Computed values

- grain boundary on the (11-21) plane in Ru: LDA (SIESTA, unrelaxed, basis: double-ζ polarised, mesh ang: 28, transmission mesh ang: 130) area-specific resistance (ASR) 0.3923 fΩ m²
- Σ5(210) GB in Cu with S substituted at the expanded site (2× supercell): PET-MAD (a learned potential) GB segregation energy E_seg per defect -0.904 eV, grain boundary formation energy 0.464 J/m², excess volume per unit area 0.807 Å
- Σ5(310) boundary in cobalt with P occupying interstice 1 and B occupying interstice 3: PET-OMATPES (a learned potential) GB segregation energy E_seg per defect -1.88 eV, grain boundary formation energy -1.63 J/m², excess volume per unit area 0.845 Å
- O hopping along Si⁰-Si³⁺-NH(for O) at a Si(111)/SiO2 interface, model A (entry 55: Si-Si 2.34 Å, Si-O-Si 143°) at +1.0% strain: PET-MAD (a learned potential) formation energy referenced to the atom in crystalline Si -1.16 eV, total-energy change for the migration step 4.29 eV